{"formula": "rutile SnO2", "sg": "P42/mnm", "case": "Os on Sn's site, in its lowest form at each charge", "xc": "HSE06 hybrid DFT", "remark": "the supercell may bias an open shell's anisotropy; not checked against measurements", "change in defect formation energy at -1.5% volumetric strain under hydrostatic deformation, charge state 0 [meV]": -70, "change in defect formation energy at +1.5% volumetric strain under hydrostatic deformation, charge state 0 [meV]": 69, "strain-induced shift in formation energy under -2% in-plane biaxial strain on (001), charge state q = 0 [meV]": -174, "strain-induced shift in formation energy under +2% in-plane biaxial strain on (001), charge state q = 0 [meV]": 171, "ΔE^f (q = 0, σ ∥ [100], ε = -1%) [meV]": -18, "ΔE^f (q = 0, σ ∥ [100], ε = +1%) [meV]": 18}
{"formula": "θ-Al₂O₃", "case": "F(O)–F(O) pair, lowest-energy structure taken separately for each charge", "xc": "HSE06 hybrid DFT", "remark": "not checked against measurements", "change in defect formation energy at -1.5% volumetric strain under hydrostatic deformation, charge state 0 [meV]": 115, "change in defect formation energy at +1.5% volumetric strain under hydrostatic deformation, charge state 0 [meV]": -117, "strain-induced shift in formation energy under -2% in-plane biaxial strain on (001), charge state q = 0 [meV]": 219, "strain-induced shift in formation energy under +2% in-plane biaxial strain on (001), charge state q = 0 [meV]": -243, "ΔE^f (q = 0, σ ∥ [100], ε = -1%) [meV]": 23, "ΔE^f (q = 0, σ ∥ [100], ε = +1%) [meV]": -18}
{"formula": "wurtzite GaN", "sg": "P63mc", "case": "Ge on Ga's site next to Mn on Ga's site, in its lowest form at each charge", "xc": "HSE06 hybrid DFT", "remark": "the pair may not be bound; not checked against measurements", "shift of the defect formation energy on -1.5% hydrostatic volume change, q = +2, Fermi level pinned at the valence band maximum [meV]": -9, "shift of the defect formation energy on +1.5% hydrostatic volume change, q = +2, Fermi level pinned at the valence band maximum [meV]": 8, "change in defect formation energy at -2% biaxial strain in the (001) plane for charge state +2, with the Fermi level at the VBM [meV]": 177, "change in defect formation energy at +2% biaxial strain in the (001) plane for charge state +2, with the Fermi level at the VBM [meV]": 86, "formation energy at -1% strain under [100] uniaxial stress relative to the unstrained crystal, charge state +2, energetically most favourable orientation, Fermi level at the valence band maximum [meV]": 70, "formation energy at +1% strain under [100] uniaxial stress relative to the unstrained crystal, charge state +2, energetically most favourable orientation, Fermi level at the valence band maximum [meV]": 4}
{"formula": "Si", "case": "S(Si)–Sn(Si) pair, lowest-energy structure taken separately for each charge", "xc": "HSE06 hybrid DFT", "change in defect formation energy at -1.5% volumetric strain under hydrostatic deformation, charge state 0 [meV]": 86, "change in defect formation energy at +1.5% volumetric strain under hydrostatic deformation, charge state 0 [meV]": -88, "E_f(ε) − E_f(0) for charge state q = 0, biaxial strain ε = -2% in the (001) plane, most favorable orientation [meV]": 65, "E_f(ε) − E_f(0) for charge state q = 0, biaxial strain ε = +2% in the (001) plane, most favorable orientation [meV]": -227, "formation enthalpy change of the defect in charge state 0 with uniaxial loading along [110] to -1% strain, preferred orientation [meV]": 11, "formation enthalpy change of the defect in charge state 0 with uniaxial loading along [110] to +1% strain, preferred orientation [meV]": -70}
{"formula": "ZrHfO₄", "sg": "Pc, No. 7", "case": "C(O)–Sr(Hf) pair, chemically ordered alloy, most stable configuration at every charge state", "xc": "HSE06 hybrid DFT", "remark": "the supercell may bias an open shell's anisotropy; not checked against measurements", "shift of the defect formation energy on -1.5% hydrostatic volume change, q = -1, Fermi level pinned at the valence band maximum [meV]": 345, "shift of the defect formation energy on +1.5% hydrostatic volume change, q = -1, Fermi level pinned at the valence band maximum [meV]": -335, "change in defect formation energy at -2% biaxial strain in the (001) plane for charge state -1, with the Fermi level at the VBM [meV]": 454, "formation energy relative to the unstrained crystal at -1% strain under [100] uniaxial stress, charge -1, Fermi energy at the valence band edge [meV]": 77, "formation energy relative to the unstrained crystal at +1% strain under [100] uniaxial stress, charge -1, Fermi energy at the valence band edge [meV]": -76}
{"formula": "wurtzite AlN", "sg": "P63mc", "case": "C on N's site next to Y on Al's site, in its lowest form at each charge", "xc": "HSE06 hybrid DFT", "remark": "not checked against measurements", "change in defect formation energy at -1.5% volumetric strain under hydrostatic deformation, charge state 0 [meV]": 310, "change in defect formation energy at +1.5% volumetric strain under hydrostatic deformation, charge state 0 [meV]": -302, "strain-induced shift in formation energy under -2% in-plane biaxial strain on (001), charge state q = 0 [meV]": 813, "strain-induced shift in formation energy under +2% in-plane biaxial strain on (001), charge state q = 0 [meV]": -836, "formation enthalpy change of the defect in charge state 0 with uniaxial loading along [100] to -1% strain, preferred orientation [meV]": 144, "formation enthalpy change of the defect in charge state 0 with uniaxial loading along [100] to +1% strain, preferred orientation [meV]": -150}
{"formula": "4H-SiC", "sg": "P6₃mc, No. 186", "case": "Ga(Si)–Sc(Si) pair, lowest-energy structure taken separately for each charge", "xc": "HSE06 hybrid DFT", "remark": "the spin is unsure; not checked against measurements", "change in defect formation energy at -1.5% volumetric strain under hydrostatic deformation, charge state 0 [meV]": 285, "change in defect formation energy at +1.5% volumetric strain under hydrostatic deformation, charge state 0 [meV]": -280, "strain-induced shift in formation energy under -2% in-plane biaxial strain on (001), charge state q = 0 [meV]": 803, "strain-induced shift in formation energy under +2% in-plane biaxial strain on (001), charge state q = 0 [meV]": -838, "formation enthalpy change of the defect in charge state 0 with uniaxial loading along [100] to -1% strain, preferred orientation [meV]": 150, "formation enthalpy change of the defect in charge state 0 with uniaxial loading along [100] to +1% strain, preferred orientation [meV]": -173}